Simulation summary

According to r2SCAN, LuP3O9 in Cc has a net magnetic moment μ of 0.00 μB/atom.
According to r2SCAN, Sr3Cu2Ge3 in Pnma, no. 62 has a net magnetic moment μ of 0.00 μB/atom.
At the r2SCAN0 level, Ca26ZnO27 in Fm-3m, no. 225 shows a net magnetic moment μ of 0.00 μB/atom.
According to r2SCAN, K2TiTe3O12 in R-3m, no. 166 has a net magnetic moment μ of 0.00 μB/atom.
According to r2SCAN+rVV10, Si2BP in I-42d, no. 122 has a net magnetic moment μ of 0.00 μB/atom.
At the HSE06 level, Ti2SnO6 in C2/m shows a net magnetic moment μ of 0.00 μB/atom.
At the r2SCAN level, CaTe3 in P-421m shows a net magnetic moment μ of 0.00 μB/atom.
At the r2SCAN+rVV10 level, Ag3Sb4Te8 in P2/m, no. 10 shows a net magnetic moment μ of 0.01 μB/atom.